Calculated properties

splitting of surface-bound Si₂H₆ into 2 surface-bound SiH₃ fragments on rhodium(111) with a pre-existing chlorine coverage of 4.0 atoms per nm², 1.01 nm² cell by rev-vdW-DF2 (remark: this method missed its lab check on clean surfaces' barriers; an adsorbed state may be short-lived; the path may rise further; only an estimate, as no saddle converged; further bonds break past the saddle) → reverse activation barrier from the separately adsorbed products 3.37 eV